First-principles data

Calculations on the recoil ejection of F from the surface of hydroxylated monoclinic HfO2(-111) surface (terminal OH 2.3 nm⁻², bridging OH 2.3 nm⁻²) after OH-to-F substitution of 3.1 nm⁻² (8.337 eV primary knock-on atom F, 1.11 Å deeper than the outermost atom, 2 F–Hf bonds to the slab, directed along the normal toward vacuum, 1.31 nm² cell, 0 K, one simulation) with r2SCAN molecular dynamics (remark: the fragment may still share charge with the slab where its flight was stopped) yield a local magnetic moment in the atomic spheres of the F at 59.38 fs of 0.34 μB.